| formula | symmetry | theory | remark | result |
|---|---|---|---|---|
| Ba2ZrNbO6 | Fm-3m | LDA | doubtful | DOS within ~0.4 eV of E$_{F}$ 0.207 states/eV per atom |
| ordered W$_{0.5}$Mo$_{0.5}$Te$_{2}$ | Pmma | HSE06@PBE | - | theoretical minimum vertical band gap 1.279 eV |